Simulation summary

crystal; space group; system; theory; remark; ΔE_f [eV]
ordered Al0.5Ga0.5As; Cm, monoclinic; neutral As vacancy (site 4 of 4), 36-atom cell, chemical potentials of the pure elements; optB88-vdW; doubtful: it includes the strain energy of another functional's geometry; 3.11
GaAl2PAs2; P3m1, trigonal; neutral As on the Ga site, 24-atom cell, chemical potentials of the pure elements; PBE+D3(BJ); doubtful: it includes the strain energy of another functional's geometry; 2.11
tantalum tungsten molybdenum phosphide TaWMoP3; P3m1, trigonal; neutral Ta self-interstitial, 24-atom cell, chemical potentials of the pure elements; SCAN; doubtful: it includes the strain energy of another functional's geometry; 6.47
ordered Ga1.5Al0.5O3; Cm, monoclinic; neutral O vacancy (site 4 of 6), 30-atom cell, chemical potentials of the pure elements; PBE; -; 5.66
ordered Ga0.5Al0.5As0.25Sb0.75; Pm, monoclinic; neutral Ga on the Sb site (site 1 of 3), 32-atom cell, chemical potentials of the pure elements; PBEsol+D3(BJ); doubtful: it includes the strain energy of another functional's geometry; 1.75
MgZnSi2N4; Pc; neutral Mg vacancy, 32-atom cell, from the pure elements; LDA; doubtful: it includes the strain energy of another functional's geometry; 6.98
intermetallic AgAl; P-6m2, hexagonal; neutral Ag vacancy, biaxially strained by +0.8% in the (0001) plane, supercell of 36 atoms, silver-rich; PBEsol; -; 0.52
Ge6Si; C2/m, monoclinic; neutral Ge vacancy (site 5 of 6), 42-atom host supercell, Si-rich regime; r2SCAN; doubtful: it includes the strain energy of another functional's geometry; 3.17
NbSiC2; P63mc, hexagonal; neutral C vacancy (4-fold site), 32-atom cell, chemical potentials of the pure elements; TPSS; doubtful: it includes the strain energy of another functional's geometry; -0.02
germanium(IV) nitride; I-43d, cubic; neutral Ge self-interstitial, 28-atom host supercell, N-rich regime; LAK; doubtful: it includes the strain energy of another functional's geometry; 9.54
CaF2; Fm-3m; neutral F vacancy, 24-atom cell, Ca-rich; revPBE; -; 0.72
SnPtS2Se2; P2/m; neutral Se vacancy, 24-atom cell, from the pure elements; PET-MAD-S 1.6+D3(BJ) (machine-learned potential); -; 2.12